Calculations on Ni3B in Pnma (-2.4% uniaxial strain along [010]) with PBEsol yield a density of electronic states g(E) within roughly 0.4 eV on either side of the Fermi level of 0.887 states/eV per atom, an energy relative to the unstrained structure of 3.926 meV atom⁻¹ and a σ (uniaxial, tension positive) of -5.730 GPa.
With optB88-vdW, we obtain for tantalum niobium nitride (Ta₅NbN₆) in P6̄2m a density of electronic states g(E) within roughly 0.4 eV on either side of the Fermi level of 0.113 states/eV per atom.
With r2SCAN, we obtain for TaV2C3 in P-6m2 (on the lattice of TaNb2C3) a density of electronic states g(E) within roughly 0.4 eV on either side of the Fermi level of 0.630 states/eV per atom.
With PBEsol, we obtain for MnFe₂Ni₃ intermetallic in C2/m a density of electronic states g(E) within roughly 0.4 eV on either side of the Fermi level of 1.067 states/eV per atom, a spin polarisation near the Fermi level of 9.82 % and a largest atomic spin magnetic moment of 2.550 μB.
Calculations on Co₂AuCu₃Sn₆ intermetallic in P312 (uniaxial [112̄0] strain of +3.6%) with PBEsol yield a density of electronic states g(E) within roughly 0.4 eV on either side of the Fermi level of 0.535 states/eV per atom and a σ (uniaxial, tension positive) of 3.282 GPa.
With PBE, we obtain for ordered NiSi₀.₁₂₅Ge₀.₈₇₅ in Pm ((001)-plane biaxial strain: +2.4%) (remark: doubtful: the average over energy may be far from the value at the Fermi level itself, and can even change the other way) a density of electronic states g(E) within roughly 0.4 eV on either side of the Fermi level of 0.296 states/eV per atom.
Calculations on Ge₂Si₅C₅ in P3m1 (P = 1 GPa) with optB88-vdW yield a density of electronic states g(E) within roughly 0.4 eV on either side of the Fermi level of 0.213 states/eV per atom.
Calculations on Pt₁₀Tl₂AsP in Pmmm (uniaxial [100] strain of -0.8%) with PBEsol yield a density of electronic states g(E) within roughly 0.4 eV on either side of the Fermi level of 0.253 states/eV per atom, an energy relative to the unstrained structure of 0.480 meV atom⁻¹ and a σ (uniaxial, tension positive) of -1.053 GPa.
With SCAN, we obtain for ScVZn₂ intermetallic in P4/mmm (nonmagnetic calculation) a density of electronic states g(E) within roughly 0.4 eV on either side of the Fermi level of 0.744 states/eV per atom and a ΔE with respect to the FM-initialized state of 346.9 meV per V atom.
Calculations on TiMoP in Pmn21 (+1.2% biaxial strain in the (001) plane) with LDA yield a density of electronic states g(E) within roughly 0.4 eV on either side of the Fermi level of 0.588 states/eV per atom.
With PBEsol, we obtain for Fe₈Co₇Ni intermetallic in P4/mmm (P = 9 GPa) (remark: doubtful) a density of electronic states g(E) within roughly 0.4 eV on either side of the Fermi level of 1.321 states/eV per atom, a spin polarisation near the Fermi level of -37.08 % and a largest atomic spin magnetic moment of 2.757 μB.
With vdW-DF-cx, we obtain for tungsten titanium oxide (WTiO₄) in Pmn2₁ (P = 2 GPa) a density of electronic states g(E) within roughly 0.4 eV on either side of the Fermi level of 0.414 states/eV per atom.
With PBEsol, we obtain for Zr₂CN in C2/c a density of electronic states g(E) within roughly 0.4 eV on either side of the Fermi level of 0.241 states/eV per atom and a total energy with respect to the Pmmn-ordered phase of -1.567 meV atom⁻¹.
With LDA, we obtain for Pt₃Al₇ intermetallic in Im3̄m (-3% (110) biaxial strain, out-of-plane dimension fixed) a density of electronic states g(E) within roughly 0.4 eV on either side of the Fermi level of 0.246 states/eV per atom and a mean biaxial stress (tension positive) of -11.08 GPa.
Calculations on yttrium chromium germanide (YCr₆Ge₆) in P6/mmm (uniaxial [0001] strain of +1%) with PBEsol yield a density of electronic states g(E) within roughly 0.4 eV on either side of the Fermi level of 0.800 states/eV per atom, an energy relative to the unstrained structure of 1.397 meV atom⁻¹ and a σ (uniaxial, tension positive) of 3.581 GPa.
With r2SCAN, we obtain for NiAuAg6In4 in Cm a density of electronic states g(E) within roughly 0.4 eV on either side of the Fermi level of 0.337 states/eV per atom.
With r2SCAN+D3(BJ), we obtain for TaPI in P6̄m2 (shear strain of +3% between the [112̄0] and [11̄00] directions) a density of electronic states g(E) within roughly 0.4 eV on either side of the Fermi level of 0.541 states/eV per atom, an energy relative to the unstrained structure of 3.057 meV atom⁻¹ and a σ_shear of 1.375 GPa.
With vdW-DF-cx, we obtain for ruthenium cobalt silicide (RuCoSi₄) in R3̄m a density of electronic states g(E) within roughly 0.4 eV on either side of the Fermi level of 0.398 states/eV per atom.
With rev-vdW-DF2, we obtain for HfIr3Rh3As4 in Amm2 (-2% biaxial strain in the (100) plane) a density of electronic states g(E) within roughly 0.4 eV on either side of the Fermi level of 0.526 states/eV per atom, an energy relative to the unstrained structure of 7.826 meV atom⁻¹ and a mean biaxial stress (tension positive) of -4.156 GPa.
Calculations on hafnium vanadium nitride (Hf₂VN₃) in P3̄m1 ((112̄0)-plane biaxial strain: -1.2%) with LAK yield a density of electronic states g(E) within roughly 0.4 eV on either side of the Fermi level of 0.404 states/eV per atom.
With PBEsol, we obtain for Ta6MnCoC8 in C2/m (-1% biaxial strain in the (100) plane) a density of electronic states g(E) within roughly 0.4 eV on either side of the Fermi level of 0.480 states/eV per atom, an energy relative to the unstrained structure of 3.630 meV atom⁻¹ and a mean biaxial stress (tension positive) of -5.714 GPa.
Calculations on molybdenum rhenium sulfide (Mo₃ReS₈) in Pmm2 ((010)-plane biaxial strain: -1%) with rev-vdW-DF2 yield a density of electronic states g(E) within roughly 0.4 eV on either side of the Fermi level of 0.244 states/eV per atom, an energy relative to the unstrained structure of 2.688 meV atom⁻¹ and a mean biaxial stress (tension positive) of -2.333 GPa.
Calculations on FeTeS in P2₁/c with LDA (remark: doubtful) yield a density of electronic states g(E) within roughly 0.4 eV on either side of the Fermi level of 0.553 states/eV per atom.
With SCAN, we obtain for magnesium nickel cobalt oxide (MgNiCo₄O₈) in F4̄3m a density of electronic states g(E) within roughly 0.4 eV on either side of the Fermi level of 0.273 states/eV per atom, a spin polarisation near the Fermi level of -99.97 % and a largest atomic spin magnetic moment of 1.569 μB.
Calculations on Pd₂NiCd intermetallic in Pmm2 (nonmagnetic calculation) with PBE (remark: doubtful) yield a density of electronic states g(E) within roughly 0.4 eV on either side of the Fermi level of 0.947 states/eV per atom.
Calculations on RuPtRh₂Al₈ intermetallic in C2/m with r2SCAN yield a density of electronic states g(E) within roughly 0.4 eV on either side of the Fermi level of 0.354 states/eV per atom.
Calculations on SnGeSi in Pmm2 (uniaxial [001] strain of +1.5%) with RPBE yield a density of electronic states g(E) within roughly 0.4 eV on either side of the Fermi level of 0.096 states/eV per atom.
With AM05, we obtain for ordered V₅Ge₁.₅Si₁.₅ in P6̄2m a density of electronic states g(E) within roughly 0.4 eV on either side of the Fermi level of 0.836 states/eV per atom.
Calculations on thorium boride (ThB₁₂) in Fm3̄m ((111)-plane biaxial strain: +1.2%) with r2SCAN yield a density of electronic states g(E) within roughly 0.4 eV on either side of the Fermi level of 0.126 states/eV per atom, an energy relative to the unstrained structure of 4.587 meV atom⁻¹ and a mean biaxial stress (tension positive) of 7.069 GPa.
Calculations on ruthenium palladium nickel silicide (Ru₄PdNi₃Si₄) in Pm (uniaxial [010] strain of -1%) with LAK yield a density of electronic states g(E) within roughly 0.4 eV on either side of the Fermi level of 0.647 states/eV per atom.
With PW91, we obtain for MoWN2 in P3m1 a density of electronic states g(E) within roughly 0.4 eV on either side of the Fermi level of 0.460 states/eV per atom.
With LDA, we obtain for tungsten titanium vanadium sulfide (WTi₂VS₈) in Cmm2 ((001)-plane biaxial strain: +3.6%) a density of electronic states g(E) within roughly 0.4 eV on either side of the Fermi level of 0.617 states/eV per atom, an energy relative to the unstrained structure of 30.20 meV atom⁻¹ and a mean biaxial stress (tension positive) of 7.090 GPa.